- B₃CHf₂ (Imm2, No. 44): mBEEF (remark: doubtful: it includes the strain energy of another functional's geometry) formation energy referenced to the P6/mmm phases of HfB₂ and HfC₂ 78.06 meV/atom